BaWO4 (barium tungsten oxide) (I4_1/amd); r2SCAN meta-GGA; dE_g/dP: -2.0 meV/GPa; calculated hydrostatic deformation potential of the gap (dE_g/dlnV): 0.11 eV; calculated rate of change of the minimum vertical gap with the natural logarithm of volume: -0.44 eV; modulus of hydrostatic compression: 56.6 GPa; vs experiment: BaWO4 (I41/a): bulk modulus 57 GPa; BaWO4 (scheelite, I41/a): pressure slope of the gap 8.9 meV/GPa (direct gap)
Ba2SrBi2 (Ibam); r²SCAN+rVV10; calculated electronic band gap: 0.71 eV
La8CoRh3 (R-3m); r2SCAN meta-GGA; EFG tensor eigenvalue Vzz for Co: -0.63 ×10²¹ V/m²; EFG asymmetry (Co): 0.00; magnitude of the Co quadrupole coupling constant: 6.36 MHz; highest ν_NQR(Co): 1.36 MHz; EFG tensor eigenvalue Vzz for Rh: -4.45 ×10²¹ V/m²; EFG asymmetry (Rh): 0.32
Li2Pt2Zn3Al (P-4m2); r2SCAN meta-GGA; nearest-neighbour bond length d(Li–Zn): 2.58 angstrom; nearest-neighbour bond length d(Pt–Al): 2.59 angstrom; nearest-neighbour bond length d(Pt–Zn): 2.59 angstrom
CeHfGe2O8 (I-4m2); r2SCAN meta-GGA; mean atomic volume: 12.5 Å^3/atom
YZnCl5 (C2/c); r²SCAN+rVV10; energy separation between the two highest valence bands: 0.00 eV
MgNi2O4 (Pbcm); HSE06 hybrid DFT; max abs(m) in Ni atomic spheres: 0.93 μB
KTlZrS3 (P2_1/m); r²SCAN+rVV10; electron effective mass along [010]: 0.45 m₀; effective mass of electrons along the crystallographic c axis: 3.3 m₀; effective mass of electrons normal to the (100) plane: 6.5 m₀
MnNiRhZn (F-43m); r2SCAN meta-GGA; CIE 1976 lightness: 77; a*: 2; b* (CIELAB color): 6; CIE 1976 a,b chroma: 7
AlH3 (Fd-3m); r2SCAN meta-GGA; EFG tensor eigenvalue Vzz for Al: 0.065 ×10²¹ V/m²; EFG asymmetry (Al): 0.00; magnitude of the Al quadrupole coupling constant: 0.231 MHz; highest ν_NQR(Al): 0.069 MHz; EFG tensor eigenvalue Vzz for H: 1.28 ×10²¹ V/m²; EFG asymmetry (H): 0.19
PtRh2Te6 (P-31m); r²SCAN+rVV10; density of states at the Fermi energy: 0.37 per eV per atom
C17H12BrCl4NO2 (P2_1); r²SCAN+rVV10; 2p-projected electron count per N site in the occupied bands: 3.6; occupied N 2p band centre relative to the VBM: -3.68 eV; 4p-projected electron count per Br site in the occupied bands: 5.0; occupied Br 4p band centre relative to the VBM: -1.91 eV; 3p-projected electron count per Cl site in the occupied bands: 5.1; occupied Cl 3p band centre relative to the VBM: -3.02 eV
BeP (C2/m); r²SCAN shifted to the HSE06 gap; principal refractive index at 589 nm (26° from a): 3.13; refractive index nb at 589 nm: 3.18; principal index of refraction at λ = 589 nm with vibration direction 56° from c: 4.00
Ca2Ni2Zn3 (C2/m); r2SCAN meta-GGA; λ at the reflectance dip: 480 nm; reflectance R(λ_dip): 49 %
ScZrGa6 (P4/mmm); r2SCAN meta-GGA; spectral width of the indefinite-permittivity range: 0.00 eV; mean imaginary part of the interband dielectric function from 800 to 2500 nm: 37
Ga2TiF6 (C2/m); r²SCAN+U+rVV10; nearest-neighbour bond length d(Ti–F): 1.87 angstrom; nearest-neighbour bond length d(Ga–F): 2.16 angstrom
HfFeCoGa (F-43m); r2SCAN meta-GGA; log-log slope of magnetic moment versus volume: 2.41; modulus of hydrostatic compression: 139 GPa
ZrRhPtGa (I-4m2); r2SCAN meta-GGA; bare intraband plasma frequency ħω_p: 2.49 eV; smallest principal value of unscreened ħω_p: 1.90 eV; lowest plasmon energy ħω_pl: 14.39 eV; solar absorptance at zero transmittance: 46 %; T_vis of a 10 nm film: 16 %; spectral width of the indefinite-permittivity range: 0.00 eV
TiMoAl6 (P4/mmm); r2SCAN meta-GGA (remark: metallic, and in good metals electrons carry most of the heat); bulk/shear modulus ratio: 1.26; longitudinal acoustic velocity: 8.09 km/s; transverse acoustic velocity: 5.02 km/s; vm: 5.54 km/s; Debye characteristic temperature: 666 K; lower limit of lattice thermal conductivity: 1.6 W/(m·K)
Ag3As (trisilver arsenide) (Pm-3m); r2SCAN meta-GGA; bare intraband plasma frequency ħω_p: 7.03 eV; lowest plasmon energy ħω_pl: 11.46 eV; −ε1/ε2 at 633 nm: 0.30; solar absorptance at zero transmittance: 33 %; T_vis of a 10 nm film: 34 %; mean imaginary part of the interband dielectric function from 800 to 2500 nm: 12
ZrRuGa5 (P4/mmm); r2SCAN meta-GGA; enthalpy of formation: -0.47 eV atom⁻¹
Fe2Pd4Au3 (C2/m); r2SCAN meta-GGA; Fe magnetic moment: 3.41 μB
WPt2Ag (P4/mmm); r2SCAN meta-GGA; reflectance at a wavelength of 450 nm: 57 %; reflectance at a wavelength of 550 nm: 58 %; reflectance at a wavelength of 633 nm: 64 %; reflectance at a wavelength of 650 nm: 65 %
Li2HfTiPd2In2 (P-4m2); r2SCAN meta-GGA; nearest-neighbour bond length d(Li–In): 2.73 angstrom; nearest-neighbour bond length d(Li–Ti): 2.73 angstrom; nearest-neighbour bond length d(Pd–In): 2.76 angstrom; nearest-neighbour bond length d(Ti–Pd): 2.76 angstrom; nearest-neighbour bond length d(Hf–Pd): 2.79 angstrom